Computed values

crystal; symmetry; method; volume [Å³/atom]
trigonal Hf3Zr2S5Te5; P3m1; PBE+D3(BJ); 25.1